First-principles data

Compound, Space group, Functional, Plasma energy ħω_p [eV], RMS Fermi velocity [×10⁵ m/s], Figure of merit ρ_0λ [×10⁻¹⁶ Ω m²], "ω_p,min [eV]", Maximum plasma energy ħω_p [eV], ρλ product along the best axis [×10⁻¹⁶ Ω m²]
Ca4InGa, C2/c, r²SCAN, 2.18, 3.51, 47.7, 1.07, 3.43, 24.4
Zr2P, Pnma, r²SCAN, 2.63, 2.50, 19.5, 2.32, 3.06, 14.8
Sr3Hg2, P4/mbm, r²SCAN, 2.91, 3.89, 24.1, 2.66, 3.37, 18.3
Hf2ZnAs, P2_1/m, r²SCAN, 3.80, 4.80, 17.1, 2.56, 5.05, 9.81